formula & space group & system & functional & remark & bulk resistivity at room temperature [μΩ·cm] & experiment \\
\hline
Zr$_2$AuAg & Pmm2, orthorhombic & - & r²SCAN & - & 43 & - \\
YScSi & P4/nmm & - & r²SCAN & - & 69 & - \\
orthorhombic NiSi & Pnma, orthorhombic & (001) in-plane biaxial strain of +3% & r²SCAN & - & 10 & unstrained NiSi (Pnma): resistivity 14 μΩ cm \\
Ta$_3$Nb$_2$CN$_4$ & P$\bar{6}$m2, hexagonal & - & GGA-PBEsol & - & 21 & - \\
YPdAg$_4$ & F$\bar{4}$3m, cubic & constrained to the CaPdAg$_4$ lattice & GGA-PBEsol & - & 29 & - \\
MnP-type NiGe & - & [010] axis strained uniaxially by -1.5% & GGA-PBEsol & - & 11 & NiGe (Pnma): resistivity 15 μΩ cm (film) \\
HfTaZrSi6 & P2 & - & GGA-PBEsol & - & 14 & - \\
CaLaSi$_2$ & Cmcm, orthorhombic & - & GGA-PBEsol & - & 43 & - \\
LaNiCuGa & R3m, rhombohedral & - & r²SCAN & - & 32 & - \\
Nb$_2$Si & I4/mcm, tetragonal & - & r²SCAN & - & 44 & - \\
V3Co & Pm-3n & - & r²SCAN & - & 22 & - \\
RuCu & P4mm, tetragonal & - & GGA-PBEsol & - & 21 & - \\
NbGe & P2$_1$3, cubic & - & r²SCAN & - & 29 & - \\
HfCo2ZnGe2 & P-3m1 & - & GGA-PBEsol & - & 47 & - \\
ZrTaV2Ge2 & P4mm & - & GGA-PBEsol & - & 26 & - \\
SrIrCuZn & R3m & - & r²SCAN & - & 18 & - \\
YAgSi & P$\bar{6}$2m, hexagonal & - & GGA-PBEsol & doubtful & 58 & - \\
Sc$_2$GaAl$_3$ & R$\bar{3}$m, rhombohedral & - & GGA-PBEsol & - & 20 & - \\
SrPtCu & P$\bar{6}$m2, hexagonal & constrained to the SrPtZn lattice & GGA-PBEsol & - & 8 & - \\
ZrVCu$_2$Ge$_4$ & P4mm, tetragonal & constrained to the NbVCu$_2$Ge$_4$ lattice & GGA-PBEsol & - & 30 & - \\
TaPd2Ga & P4/mmm & - & r²SCAN & - & 18 & - \\
MgRhSi & P$\bar{6}$2m, hexagonal & constrained to the MgRhGa lattice & r²SCAN & - & 75 & - \\
CaGe$_2$Si$_2$ & P6$_3$/mmc, hexagonal & - & GGA-PBEsol & - & 41 & - \\
LiRhAl$_2$ & Fm$\bar{3}$m, cubic & - & GGA-PBEsol & - & 8 & - \\
Y$_4$Sc & I4/m, tetragonal & constrained to the La$_4$Sc lattice & GGA-PBEsol & - & 59 & - \\
VNb$_5$N$_6$ & P$\bar{6}$2m, hexagonal & - & GGA-PBEsol & - & 19 & - \\
SrIn$_5$ & P6/mmm, hexagonal & - & GGA-PBEsol & - & 32 & - \\
YZrB4 & P6/mmm & 2 + 2 superlattice & GGA-PBEsol & - & 14 & - \\
Cu$_3$AlS$_4$ & I$\bar{4}$2m, tetragonal & - & GGA-PBEsol & - & 34 & - \\
Ru2CuAl3 & Cmmm & - & GGA-PBEsol & - & 14 & - \\
La$_3$AlO & Pm$\bar{3}$m, cubic & [110], [001] shear strain component = +1.12% & r²SCAN & - & 23 & - \\
SrMg$_6$Y & P4/mmm, tetragonal & - & GGA-PBEsol & - & 22 & - \\